{"compound": "rhombohedral ordered Ga0.5Al0.5P", "space_group": "No. 160", "method": "HSE06", "mean atomic volume [Å^3/atom]": 20.4}
{"compound": "trigonal Sc2AlF9", "space_group": "No. 164", "system": "biaxial ε∥ = -1.6%, (0001) plane", "method": "PBEsol", "mean atomic volume [Å^3/atom]": 14.5}
{"compound": "trigonal HfNbSnC", "space_group": "No. 164", "method": "r²SCAN", "mean atomic volume [Å^3/atom]": 16.6}
{"compound": "tetragonal Ti3Si3Mo2Ru4", "space_group": "No. 139", "method": "HSE06", "mean atomic volume [Å^3/atom]": 13.6}